First-principles data

When the Zn-Li pair (Zn_Ga–Li_Zn) in ZnGaInO4 (P2/m) (ordered cation arrangement, most stable geometry at each charge q) is calculated with r2SCAN (remark: not checked against measurements), the relaxation volume in charge state 0 is 5.1 Å³, the slope of the defect formation energy versus biaxial strain in the (001) plane (tensile positive) for charge state 0 is -77 meV/% and the strain coefficient of the formation energy for uniaxial stress along [100], tension positive, charge state q = 0 is -60 meV/%.
We ran HSE06 ΔSCF on an O atom (bonded to 1 H at 0.96 Å, 1 Zn at 2.14 Å and 2 Hf at 2.15 to 2.76 Å; bonded to the added H; 1.0 Å into the amorphous HfO2 from the interface) at interstitial H (charge +1; 0.2 Å into the amorphous HfO2 from the interface) in a stack of a-HfO2/a-In3GaZn2O8 stack (remark: atoms' shifts narrowly missed their lab check; one small model of the interface; includes this model's interface dipole) and found that its O 1s binding energy shift relative to the average inside the defect-free amorphous In3GaZn2O8 is 1.76 eV.
When cleavage through a sheet of Mo on Al sites in the (111) plane of Al (Fm-3m) (3.63 Mo per nm² or 1 per 4 primitive cells of the plane, neutral cell, cut between atomic planes 2.30 Å apart) is calculated with r2SCAN+rVV10 on r2SCAN geometries (remark: not checked against measurements), the rigid ΔW_sep per Mo atom (doped minus pure crystal) is 0.70 eV, the critical stress σc for rigid cleavage, estimated at the r²SCAN peak-stress opening is 16.9 GPa and the relative shift of the maximum traction from the pure-crystal value, estimated at the opening of maximum traction in r2SCAN is 20.8 %.
When the loss of one Br atom from adsorbed Al(CH3)Br2 to the Mo(321) surface, leaving Al(CH3)Br* and Br* is calculated with harmonic transition-state theory on RPBE//rev-vdW-DF2 (remark: no saddle, as the path falls straight to the products; a reactant or product has no intact minimum; further bonds break past the saddle), the log10 of the reverse rate constant in s⁻¹ at 300 °C, per site at unit coverages is 7.6.
When HfI4 adsorbed on a full inhibitor layer of butylphosphonic acid (bound by BuPO3H2 + OH* → PC4H10O3* + H2O; 3.4 per nm²), less one molecule per cell, on amorphous SiO2 with 4.1 OH per nm² (1.45 nm² cell) is calculated with r2SCAN+rVV10 (remark: one patch of a glass that a learned potential made; the slab has a lower form), the minimum interatomic distance between Hf of the adsorbed molecule and O of the inhibitor layer is 2.09 Å, the precursor Hf height above the top non-hydrogen atom of the undisturbed layer is -2.5 Å and the sum of the Bader net atomic charges over the adsorbed molecule is 0.01 e.
When the reaction O-H* + HfCp2Me2 → O-Hf(C5H5)Me2* + CpH (HfCp2Me2 = bis(cyclopentadienyl)dimethylhafnium) at a full inhibitor layer of aniline (bound by aniline + OH* → C6H6N* + H2O; 4.2 per nm²) on amorphous HfO2 with 6.7 OH per nm² (1.19 nm² cell, gas at 10 Pa) is calculated with transition-state theory on HSE06-D3(BJ)//r2SCAN+rVV10 (remark: not checked against measurements; from a constrained structure, not a true saddle; one patch of a glass that a learned potential made; the final products' energy is unknown; with estimated vibrations), the log10 of the net turnover frequency in s⁻¹ at 150 °C, neglecting competing reactions is -69.1, the log10 of the net turnover frequency in s⁻¹ at 250 °C, neglecting competing reactions is -56.4 and the log10 of the net turnover frequency in s⁻¹ at 350 °C, neglecting competing reactions is -47.8.
When a Si substitutional on N in 2H-AlN is calculated with HSE06 (remark: an unsure finite-size correction; the host's gap may be too narrow; not checked against measurements), the trap level Et − Ev (5+/2+) is 1.48 eV and the trap depth Ec − Et (5+/2+) is 4.11 eV.
We ran HSE06 on Rh on a lattice site in diamond cubic Si (charge 0, spin 1/2, about C3v symmetry, nucleus: Si with 4 Si at 2.35 to 2.36 Å, 3.79 Å from the atom with the most spin, mean of 3 alike) (remark: sensitive to the k-mesh; the isotropic part lacks core polarization) and found that its Fermi-contact hyperfine coupling a for silicon-29 is -23.0 MHz and its axial spin-dipolar term b of the ²⁹Si A-tensor (A∥ = a_iso + 2b) is -3.54 MHz.